HSE predicts that Rb3PmTb2Te6 (C2/m, monoclinic) (remark: 4f levels left out) has a calculated band gap of 1.92 eV.